Calculated properties

Task: estimate the r²SCAN result for a regular Si-O bond near the interface of SiO2 on Si0.75Ge0.25(001) strained to Si (0.6 Å into the Si0.75Ge0.25 from interface 1, total charge 0, reaction: Si-O + H2O → Si-OH + H-O) (remark: one path at one site in one model; the products have a lower arrangement; not checked against measurements).
Answer: energy of the reaction-path end point relative to the neutral site and H2O at infinite separation 1.36 eV

Q: What does HSE give for regular silicon-oxygen bond near the interface of amorphous SiO2 on amorphous InGaZnO4 (0.1 Å into the amorphous InGaZnO4 from interface 2, total charge 0, reaction: Si-O + H2O → Si-OH + H-O) (remark: one path at one site in one model; the products have a lower arrangement; not checked against measurements)?
A: The energy of the reaction-path end point relative to the neutral site and H2O at infinite separation is 0.97 eV.